r2SCAN-D4/SMD//B3LYP-D4 gives acid hydrolysis of the Si–N bond of SiF₂-NH in the SiF₂NH(SiH₂NH) ring (silicon nitride cluster model) with H₃O⁺ in aqueous solution (microsolvated by 3 extra waters, 1 mol/L etchant, associative route, not the most favorable path found) (remark: this method missed its lab check; the vibrations don't confirm a saddle; ωB97M-V's Si-N barriers are far below those from measured etch rates) a ΔG‡(25 °C, largest rise from reactants or any earlier minimum) of 40.1 kJ mol⁻¹. RPBE//rev-vdW-DF2 predicts that *RuCl₂(CO)₃ → *RuCl(CO)₃ + *Cl on NH*-precovered Ru(0001), 7.9 NH* nm⁻² (surface cell area 1.02 nm²) (remark: the layer rearranges into a higher form than its reference, and a lower one may exist; the barrier may be too high, as the path starts above the reactants' lowest state) has an activation energy from the adsorbed reactant of 0.50 eV. r2SCAN molecular dynamics predicts that the recoil ejection of In from the surface of bare In₀.₅Ga₀.₅As(110) surface (θ = 25° from the outward normal, φ random over open azimuths, In with 3 In-As surface bonds sitting 0.71 Å beneath the highest atom, E_R = 6.46 eV, 1.46 nm² cell, T = 0 K, one trajectory) has a spin moment inside the atomic spheres of the indium at 160.41 fs of 0.00 μB, a spin moment inside the atomic spheres of the indium at 194.37 fs of 0.00 μB, a spin moment inside the atomic spheres of the indium at 231.06 fs of 0.10 μB and a spin moment inside the atomic spheres of the indium at 269.48 fs of 0.15 μB. PBEsol on HSE06 geometries predicts that a P–C defect pair (P_Si–C_Si) in 4H-silicon carbide (4H polytype, charge 0, spin 1/2, on the quasi-cubic site of Si and the quasi-cubic site of Si, about C1 symmetry, nucleus: Si with 4 C at 1.88 to 1.93 Å, 3.03 Å from the atom with the most spin) (remark: this charge is never the stable one) has a net spin within the atom's Voronoi cell of 0.017 electrons. r2SCAN+rVV10 on rev-vdW-DF2 geometries gives an ordered monolayer of the thiol C6HF5S (R-SH → RS* + ½ H2, R = pentafluorophenyl) on pristine Cu(100) (grafting density 2.63 molecules/nm², 1 per simulation cell) (remark: not checked against measurements; without the metal adatoms that real thiolates bind) a per-molecule reaction energy ΔE_r (from the uncoated surface and gaseous reactant, ΔE_r < 0 favorable) of -2.04 eV. r2SCAN ΔSCF gives a C–As defect pair (C_As–As_B) in cubic boron arsenide in F4̄3m (charge -1, atom: As with 1 C at 2.16 Å and 3 As at 2.45 to 2.47 Å, part of the defect) (remark: such values missed their lab check; one k-point can split like atoms by about 0.3 eV; less sure, as charge may have moved towards the hole) a change in arsenic 3d binding energy from its perfect-crystal value of -0.70 eV and a ΔE_B(As 3d) due to final-state effects (vs. the pristine host) of -0.46 eV. DFT (PBEsol) gives wurtzite-structure GaN containing 8.33 at.% beryllium and 8.33 at.% tin relative to total cations (no applied stress, one quasirandom Ga₄₀Be₄Sn₄N₄₈ supercell, single-domain homogeneous reversal by way of the h-BN-type structure) (remark: not checked against measurements) an activation barrier for ferroelectric switching of 409.5 meV per formula unit, a ΔE(reversed − initial), same dopant site occupancy of 0.0 meV per formula unit and a spontaneous polarisation along c, taken as half the switched charge of 133.4 μC/cm2. r2SCAN+rVV10 predicts that ZnO with 8.33% cation-site Be doping in the layered-hexagonal (h-BN-type) phase, layers held planar (epitaxial constraint: wurtzite-phase (0001), biaxial strain -2%, single quasirandom configuration, Zn₄₄Be₄O₄₈) (remark: not checked against measurements) has an energy relative to the wurtzite film of 332.2 meV per formula unit.